## SnS2 (Fd-3m), -1.2% uniaxial strain along [001]
TASK results
computed band gap: 2.1 eV
lab value: unstrained SnS2 (P-3m1): band gap 2.2 eV (298 K, direct)

## ordered Ba0.25Ca0.75S (Cmmm), +4.5% shear deformation between [001] and [100]
mTASK results
computed band gap: 4.0 eV

## B1 HfN, [111] axis strained uniaxially by +2.4%
LDA (VWN) results
density of states within about 0.2 eV of the Fermi level: 0.308 states/eV per atom
mean Fermi velocity: 10.54 10⁵ m/s

## ordered K2.5Rb0.5TeF (I4/mmm)
r2SCAN meta-GGA results
energy of formation: -1.9 eV per atom

## rutile MoO2 (P4_2/mnm)
DFT-LDA results
density of states within about 0.2 eV of the Fermi level: 0.904 states/eV per atom
spin polarisation near the Fermi level: 31.77 %
largest spin moment on one atom: 1.235 μB

## SnZrSe4 (I-4)
PET-OMat-S (machine-learned potential) results
remark: without LO-TO splitting
top optical phonon: 255 cm⁻¹

## B7NAs6 (R3)
HSE06 hybrid DFT results
computed band gap: 2.3 eV

## VS2 (P6_3/mmc)
HSE06+D3(BJ) results
largest spin moment on one atom: 1.105 μB

## AgAl3As2Se2 (P-4m2)
DFT (PBEsol) results
mean electron mass: 0.12 electron masses

## Cd3Se2Te (P3m1)
PBE0 results
lowest optical phonon at the zone centre (negative if imaginary): 20.47 cm⁻¹

## Ti6Ga2BC (C2/m)
HSE06 hybrid DFT results
volume: 14 Å³ per atom

## Co2Al2SnSi (Imma)
r2SCAN meta-GGA results
volume: 15 Å³ per atom

## CdLaYAl (F-43m)
HSE06 hybrid DFT results
lowest optical phonon at the zone centre (negative if imaginary): 103.2 cm⁻¹

## La6CoO12 (R-3)
HSE06 hybrid DFT results
net moment: 0.2 μB per atom

## Ba4SeTe3 (Pmmm), -0.8% biaxial strain in the (001) plane
r2SCAN meta-GGA results
longest distance from Te to its first shell of neighbours: 3.568 Å
strain normal to the (001) plane: 0.588 %

## ordered K0.75Rb0.25Br (Cmmm), keeping the K3RbCl4 lattice
DFT (PBEsol) results
static permittivity: 4